| compound | system | functional | remark | mean length of the stretching bonds [Å] |
|---|---|---|---|---|
| amorphous InGaZnO4 slab bearing 6.9 OH per square nanometer of surface | band of the O-H stretch of OH bonded to Ga (one mode per cell) at the reacting site before the step O-H* + O-SiH2(NEt2)* → (O)2SiH2* + HNEt2 (earlier: SiH2(NEt2)2 binds at O-H and loses NEt2 as HNEt2), lateral cell size 1.2 nm² | rev-vdW-DF2 | one small patch, and a learned potential made the glass | 0.974 |